Computed values

formula; symmetry; case; theory; remark; highest Γ-point phonon frequency [cm⁻¹]
Ga7N6Sb; R3m; -; PET-OMat-S (machine-learned potential); without LO-TO splitting; 679
Be2MgS5Zn2; R3m, rhombohedral; -; SevenNet-l3i5 (machine-learned potential); without LO-TO splitting; 620
NbMo; C2/m; -; PET-OMAD-S (machine-learned potential); without LO-TO splitting; 241
La2RhNiB2N2; P-4m2; -; DFT-PBEsol; without LO-TO splitting; 985
BiO6PbSbSr; F-43m, cubic; -; PET-MAD-S 1.6 (machine-learned potential); without LO-TO splitting; 746
Ge2Hf2Ni4Si2Zr; Immm, orthorhombic; -; DFT-PBEsol; without LO-TO splitting; 410
C12H12O4; C2/m, monoclinic; under 1.5 GPa pressure; HSE06+D3(BJ); without LO-TO splitting; 3222
C5HfSi3W; P3m1, trigonal; -; PET-OMat-S (machine-learned potential); without LO-TO splitting; 843